Simulation summary

At the ωB97M(2)//PBE0-D3(BJ) level, the gas-phase reaction Ti(OEt)4 + H2O → Ti(OH)(OEt)3 + EtOH (remark: not checked against measurements; the saddle lies below the separated products; the barrier from the reactants' complex may be much higher) shows a ΔH^‡ at 298 K for one step, referenced to isolated reactants of 8.3 kJ/mol.
According to PBE0-D3(BJ), the gas-phase reaction SeH(vinyl) → SeH2 + C2H2 (remark: not checked against measurements) has a ΔH^‡(298 K), single step of 327.9 kJ/mol and an entropy of activation at 298 K and 1 bar (one step) of 21 J/(mol K).
At the rev-vdW-DF2//PBE0-D3(BJ) level, the gas-phase reaction Al(C2H5)2F → AlH(C2H5)F + C2H4 (remark: the same calculation in ωB97M-V missed its lab check on main-group barriers) shows a ΔH‡_298 (single step) of 120.3 kJ/mol.
At the r2SCAN-D4//ωB97X-D3(BJ) level, the gas-phase reaction Hf(CH3O)(MeCp)2(CH3) + C6H5OH → Hf(OC6H5)(CH3O)(MeCp)(CH3) + MeCpH (second reactant: a molecular model of a phenolic hydroxyl; surface modeled: an oxidised carbon mask, or a resist; MeCpH: 1-methylcyclopentadiene) (remark: not checked against measurements; part of the path wasn't followed, so the barrier may be higher) shows an enthalpy of activation at 298 K (singlet pathway, from separated reactants) of 35.6 kJ/mol.
According to optB88-vdW//PBE0-D3(BJ), the gas-phase reaction Ni(CH2CHCH2)Cp → Ni + cyclo[CH(CH2CHCH2)CHCHCHCH] (remark: the same calculation in ωB97M-V missed its lab check on main-group barriers; the saddle lies below the separated products; the products need a change of spin) has a ΔH‡_298 (single step) of 167.3 kJ/mol.
According to PBE0-D3(BJ), the gas-phase reaction W(NEt2)6 → WH(NEt2)5 + EtN=CHMe (remark: not checked against measurements) has a ΔH^‡(298 K), single step of 225.9 kJ/mol and an entropy of activation at 298 K and 1 bar (one step) of -4 J/(mol K).
According to r2SCAN-D4//PBE0-D3(BJ), the gas-phase reaction B(OMe)3 → BH(OMe)2 + HCHO (remark: not checked against measurements) has a ΔH^‡(298 K), single step of 295.4 kJ/mol.
At the r2SCAN-D4//ωB97X-D3(BJ) (ωB97X-V for some structures) level, the formation of Ru(N(CH3)2)Cl3 and SiH3Cl from RuCl4 and SiH3N(CH3)2 by gas-phase ligand exchange (remark: not checked against measurements; a ground state's spin is unsure) shows an enthalpy of activation at 298 K (singlet pathway, from separated reactants) of -35.6 kJ/mol.
According to PBE0-D3(BJ)//ωB97X-D3(BJ), the gas-phase addition reaction of MoO2F2 with H2 giving Mo(OH)2F2 (remark: not checked against measurements) has an enthalpy of activation at 298 K (singlet pathway, from separated reactants) of 185.1 kJ/mol.
According to PW6B95-D3(BJ)//ωB97X-D3(BJ), the gas-phase silylation SiHCl3 + SiHCl3 → SiHCl2SiCl3 + HCl (remark: not checked against measurements) has an enthalpy of activation at 298 K (singlet pathway, from separated reactants) of 261.8 kJ/mol.
At the CCSD(T)//ωB97X-D3(BJ) level, the gas-phase silylation HfI4 + Si2H6 → Hf(SiH3)I3 + SiH3I (remark: not checked against measurements; its basis overbinds saddles with such heavy atoms, so the barrier is probably too low) shows an enthalpy of activation at 298 K (singlet pathway, from separated reactants) of 135.3 kJ/mol.
According to ωB97M-V//ωB97X-D3(BJ), the gas-phase insertion pathway from SiH3N(CH3)2 + SiCl2 to CH3N(CH3)SiH2SiHCl2 (remark: this method missed its lab check on activation energies) has an enthalpy of activation at 298 K (singlet pathway, from separated reactants) of 38.0 kJ/mol.